When Mg on Si's site next to vanadium (V, which isn't a vacancy) on Si's site in 4H-SiC [P63mc] (4H polytype, charge +1, spin 1, on the hexagonal site of Si and the quasi-cubic site of Si, about Cs symmetry, nucleus: Si with 4 C at 1.85 to 1.88 Å, 1.85 Å from the atom with the most spin, mean of 2 alike) is calculated with DFT-HSE06 (remark: the isotropic part lacks core polarization), the ²⁹Si a$_{iso}$ is 12.7 MHz and the anisotropic ²⁹Si hyperfine constant b (A∥ = a + 2b) is -0.44 MHz.